## monoclinic Zn₃AgBa₂ (Cm)
r2SCAN results
formation energy per atom: -0.21 eV atom⁻¹